First-principles data

We ran r2SCAN+SOC on Ta2W6NbMo (Amm2) and found that its formation enthalpy is -0.07 eV/atom.